{"compound": "Np2CmO6", "space_group": "#164", "method": "r2SCAN", "sizes of spin moments (with spin-orbit coupling, Np) [μB]": 2.12, "sizes of spin moments (with spin-orbit coupling, Cm) [μB]": 6.23, "net spin moment (with spin-orbit coupling) [μB per formula unit]": 11.60}
{"compound": "Co2MgNb", "space_group": "#123", "method": "r2SCAN", "states at the Fermi level per eV per atom of its element (Nb 4d)": 0.35, "states at the Fermi level per eV per atom of its element (Co 3d)": 0.35}